Computed values

According to SCAN+rVV10, a substitutional Pt impurity at the Pd site (Pt_Pd) in SrMgPdSi2 (space group I-4m2, no. 119) (1/5 substitution) (remark: doubtful: it includes the strain energy of another functional's geometry) has a substitution energy of -0.68 eV.
According to HSE06, the (010) surface of MnCoGe (space group Pnma) (3.7 Å film) has a density of states within about 0.2 eV of the Fermi level of 0.245 states/eV per atom, a spin polarisation near the Fermi level of 44.72 % and a largest spin moment on one atom of 4.130 μB.
According to HSE06+D3, an atomically thin sheet of ordered W0.5Mo0.5S1.5Se0.5 (space group Pmn2_1, no. 31) (number of layers: 2) (remark: doubtful) has an electron affinity of 4.34 eV.
At the MACE-MPA-0 (machine-learned potential) level, Ir8Pt (space group I4/mmm) shows a lowest optical phonon at the zone centre (negative if imaginary) of 112.1 cm⁻¹.